Calculated properties

| Compound | Space group | System | Method | Remark | top zone-centre optical mode [1/cm] |
|---|---|---|---|---|---|
| trigonal TaZrC | P3m1, trigonal | - | PET-OMat-S (machine-learned potential) | without LO-TO splitting | 603 |
| tetragonal ZrNbN₂ | P4/mmm, tetragonal | - | PBE | without LO-TO splitting | 509 |
| IrO2 | - | sheet, +0.5% biaxial strain in its plane | MACE-MPA-0 (machine-learned potential) | without LO-TO splitting | 484 |
| monoclinic B₄N₃P | Cm, monoclinic | - | PBEsol | without LO-TO splitting | 1080 |